Sn₂NbS₆, two-dimensional structure by r2SCAN+D3(BJ)-ATM -> density of electronic states g(E) within roughly 0.4 eV on either side of the Fermi level 0.228 states/eV per atom
Pd₆MnCr (P4/mmm), Re_Mn center, 1 in 4 by DFT-PBEsol -> density of electronic states g(E) within roughly 0.4 eV on either side of the Fermi level 1.041 states/eV per atom, near-EF spin polarization 43.83 %, total spin moment per cell 23.84 μB, largest single-site spin moment (m_max) 3.937 μB
NiPtBa₆ (P3̄1c), Co_Pt center, 1 in 4 by r2SCAN+rVV10 -> density of electronic states g(E) within roughly 0.4 eV on either side of the Fermi level 0.862 states/eV per atom
Zr₂Y₃N₄ (P3̄m1), neutral Vac_N center (site 1 of 2), 36-atom cell by DFT-r2SCAN -> density of electronic states g(E) within roughly 0.4 eV on either side of the Fermi level 0.421 states/eV per atom
SrPtAgGa2 (Cmme) by SCAN+rVV10 -> density of electronic states g(E) within roughly 0.4 eV on either side of the Fermi level 0.488 states/eV per atom
CuZr₄N₂ (P2₁/m), neutral Vac_Zr center (3-fold site), 28-atom cell by DFT-PBEsol -> density of electronic states g(E) within roughly 0.4 eV on either side of the Fermi level 0.582 states/eV per atom
Nb2Mo2S7Se (P3m1) by r2SCAN+D3(BJ) -> density of electronic states g(E) within roughly 0.4 eV on either side of the Fermi level 0.354 states/eV per atom
VAu6Cu (Pmmm), Pt substituting for Cu, 1 in 4 by DFT-PBEsol -> density of electronic states g(E) within roughly 0.4 eV on either side of the Fermi level 0.720 states/eV per atom, total spin moment per cell 0.000 μB, largest single-site spin moment (m_max) 2.482 μB
Ta₂Ti₂Ge₃Si₅ (C2), neutral Vac_Ti center (next to 4 Ge, 6 Si and 4 Ta), 24-atom cell by DFT-r2SCAN -> density of electronic states g(E) within roughly 0.4 eV on either side of the Fermi level 0.288 states/eV per atom
Sc4BiAsSe2 (P2/m) by vdW-DF-cx -> density of electronic states g(E) within roughly 0.4 eV on either side of the Fermi level 0.464 states/eV per atom
Ga₂ZnCoSc₄ (R3̄m), neutral Ga_Sc center (14-fold site), 32-atom cell by DFT-r2SCAN -> density of electronic states g(E) within roughly 0.4 eV on either side of the Fermi level 0.454 states/eV per atom, near-EF spin polarization -1.77 %, total spin moment per cell 2.671 μB, largest single-site spin moment (m_max) 1.721 μB
Al₂LiSc₂ (P4/mbm) by DFT-PBEsol -> density of electronic states g(E) within roughly 0.4 eV on either side of the Fermi level 0.762 states/eV per atom, Voigt–Reuss–Hill shear modulus 33.52 GPa, E_VRH 84.91 GPa, C11 75.42 GPa, C12 46.21 GPa, C13 52.11 GPa
2H-NbSe2 (P63/mmc), O substituting for Se, 1 in 16 by GFN1-xTB (tight binding) (remark: doubtful: it relaxed to a cell whose proportions differ from the given one's by over 8%) -> density of electronic states g(E) within roughly 0.4 eV on either side of the Fermi level 1.125 states/eV per atom
Al₂TaTi₄C₃ (R3m), B_C center (site 3 of 3), 1 in 12 by DFT-r2SCAN -> density of electronic states g(E) within roughly 0.4 eV on either side of the Fermi level 0.340 states/eV per atom
CsCl-type InRh (Pm3̄m), Sb_In center, 1 in 16 by DFT-PBEsol -> density of electronic states g(E) within roughly 0.4 eV on either side of the Fermi level 0.574 states/eV per atom
Mo₂W₃Ge₂Si₈ (C2/m), In_Ge center, 1 in 6 by DFT-HSE06 -> density of electronic states g(E) within roughly 0.4 eV on either side of the Fermi level 0.127 states/eV per atom
Al₄Ni₃Ru (Cmmm) by AM05 -> density of electronic states g(E) within roughly 0.4 eV on either side of the Fermi level 0.471 states/eV per atom
Hf6PtTe2 (P31m) by SCAN -> density of electronic states g(E) within roughly 0.4 eV on either side of the Fermi level 0.537 states/eV per atom
In₂Te₃ (P3̄m1) by rev-vdW-DF2 -> density of electronic states g(E) within roughly 0.4 eV on either side of the Fermi level 0.495 states/eV per atom
Al₅Se₈ (F4̄3m) by HISS -> density of electronic states g(E) within roughly 0.4 eV on either side of the Fermi level 0.392 states/eV per atom
Ti₅Te₄ (I4/m) by DFT-HSE06 -> density of electronic states g(E) within roughly 0.4 eV on either side of the Fermi level 0.613 states/eV per atom
Sc₈P₃S₄O (R3̄m), C_P center, 1 in 6 by HISS -> density of electronic states g(E) within roughly 0.4 eV on either side of the Fermi level 0.278 states/eV per atom
La₆P₅S (C2/m), Hf_La center (site 2 of 2), 1 in 18 by DFT-HSE06 (remark: doubtful) -> density of electronic states g(E) within roughly 0.4 eV on either side of the Fermi level 0.199 states/eV per atom
Ag5Se4 (I4/m) by DFT-PBEsol -> density of electronic states g(E) within roughly 0.4 eV on either side of the Fermi level 0.464 states/eV per atom